| Compound | Symmetry | Method | Remark | Magnetic moment [Bohr magnetons per atom] |
|---|---|---|---|---|
| SmAgB₄O₈ | #18 | r2SCAN | 4f moments left out | 0.00 |
| KNiRuF6 | P1 | r2SCAN | - | 0.11 |
| MgAl₂H₈ | #164 | r2SCAN | - | 0.00 |
| FeTe₂ | #205 | r2SCAN | - | 0.00 |
| ThIrP | #109 | r2SCAN | - | 0.00 |
| FePtO₄ | #65 | r2SCAN | - | 0.00 |
| Sc2Ni2Ge | I4/mmm | r2SCAN | - | 0.00 |
| ordered AtI₀.₅Cl₀.₅ | #6 | r2SCAN+rVV10 | - | 0.00 |
| Sm3MnFe2O9 | P1 | r2SCAN | 4f moments left out; the magnetic order is undecided | 0.23 |
| BiHfTaS₆ | #146 | r2SCAN | - | 0.00 |
| BPO₄ | #218 | r2SCAN | - | 0.00 |
| Na₂MnF₄ | #91 | r2SCAN | the magnetic order is undecided | 0.71 |